{"formula": "Mo₄B", "sg": "#136", "xc": "r²SCAN", "net magnetic moment [μB per atom]": 0.0}
{"formula": "Co₆C₉H₁₄Se₆", "sg": "#8", "xc": "r²SCAN", "net magnetic moment [μB per atom]": 0.0}
{"formula": "ZrRhMnO₅", "sg": "#2", "xc": "r2SCAN+U", "net magnetic moment [μB per atom]": 0.2}
{"formula": "NbMoC2", "sg": "R-3m", "xc": "r²SCAN", "net magnetic moment [μB per atom]": 0.0}
{"formula": "Mn₃SrO₄", "sg": "#15", "xc": "r2SCAN+U", "net magnetic moment [μB per atom]": 0.0}
{"formula": "V₂NbLaSe₅", "sg": "#1", "xc": "r2SCAN+rVV10", "net magnetic moment [μB per atom]": 0.1}
{"formula": "rock-salt germanium monotelluride", "xc": "r2SCAN+rVV10", "net magnetic moment [μB per atom]": 0.0}
{"formula": "NH4Mo2F13", "sg": "C2", "xc": "r2SCAN+rVV10", "net magnetic moment [μB per atom]": 0.0}
{"formula": "MnCo₃Y₄O₁₄", "sg": "#166", "xc": "r2SCAN+U", "remark": "the magnetic order is undecided", "net magnetic moment [μB per atom]": 0.2}
{"formula": "Mn₂WTi₂C₂", "sg": "#139", "xc": "GGA-PBEsol", "net magnetic moment [μB per atom]": 0.2}
{"formula": "TiAlSe₃", "sg": "#194", "xc": "r2SCAN+rVV10", "remark": "the magnetic order is undecided", "net magnetic moment [μB per atom]": 0.2}
{"formula": "Bi₂SnBe", "sg": "#122", "xc": "r2SCAN+rVV10", "net magnetic moment [μB per atom]": 0.0}
{"formula": "VSr₃O₅", "sg": "#130", "xc": "HSE", "remark": "the magnetic order is undecided", "net magnetic moment [μB per atom]": 0.1}
{"formula": "ZrNaK₂SeBrF₄", "sg": "#107", "xc": "SCAN", "net magnetic moment [μB per atom]": 0.0}
{"formula": "Sc₂Be₃Sr₂SiO₁₀", "sg": "#160", "xc": "r²SCAN", "net magnetic moment [μB per atom]": 0.0}
{"formula": "Zn₅AgC₃", "sg": "#156", "xc": "r²SCAN", "net magnetic moment [μB per atom]": 0.0}
{"formula": "Co₂BaO₃", "sg": "#36", "xc": "r2SCAN+U", "net magnetic moment [μB per atom]": 0.0}
{"formula": "AlNiLa₃S₇", "sg": "#173", "xc": "r²SCAN", "net magnetic moment [μB per atom]": 0.0}
{"formula": "MnAlO₅B", "sg": "#2", "xc": "r2SCAN+U", "remark": "the magnetic order is undecided", "net magnetic moment [μB per atom]": 0.0}
{"formula": "Sn₅Te₄", "sg": "#215", "xc": "r2SCAN+rVV10", "net magnetic moment [μB per atom]": 0.0}
{"formula": "AlCo₂Li", "sg": "#139", "xc": "r²SCAN", "net magnetic moment [μB per atom]": 0.6}
{"formula": "NiCo₅", "sg": "#189", "xc": "r²SCAN", "net magnetic moment [μB per atom]": 1.6}
{"formula": "Mg3VNiCu", "sg": "F-43m", "xc": "r²SCAN", "net magnetic moment [μB per atom]": 0.2}
{"formula": "Sc₂BiO₅", "sg": "#9", "xc": "r2SCAN+rVV10", "net magnetic moment [μB per atom]": 0.0}
{"formula": "Ti₄CO₂", "sg": "#15", "xc": "r2SCAN+rVV10", "net magnetic moment [μB per atom]": 0.0}
{"formula": "ZnBaO", "sg": "#139", "xc": "r²SCAN", "net magnetic moment [μB per atom]": 0.0}
{"formula": "MgSiO3", "sg": "R3c", "xc": "r²SCAN", "net magnetic moment [μB per atom]": 0.0}
{"formula": "Fe₁₆Ti₃Zr₄Sc", "sg": "#156", "xc": "r²SCAN", "net magnetic moment [μB per atom]": 1.2}
{"formula": "NbFeCa₂O₆", "sg": "#1", "xc": "r²SCAN", "net magnetic moment [μB per atom]": 0.0}
{"formula": "InMgSi", "sg": "#14", "xc": "r²SCAN", "net magnetic moment [μB per atom]": 0.0}
{"formula": "HfSc₂MnSe₆", "sg": "#146", "xc": "r2SCAN+rVV10", "net magnetic moment [μB per atom]": 0.0}
{"formula": "La₂Ca₃N₄", "sg": "#2", "xc": "r²SCAN", "net magnetic moment [μB per atom]": 0.0}